Computed values

Task: estimate the hybrid DFT (HSE06) result for InGa6As5Sb2 (Imm2, no. 44).
Answer: theoretical band gap 0.48 eV